{"formula": "ordered Sn0.5Si0.5C", "sg": "#186", "xc": "PBE0@PBE", "computed E_g^dir [eV]": 3.901}
{"formula": "ordered Sn0.5Ge0.5S0.5Te0.5", "sg": "#8", "case": "(010) surface, 4.2 Å thick layer", "xc": "HSE06@PBE", "computed E_g^dir [eV]": 1.925}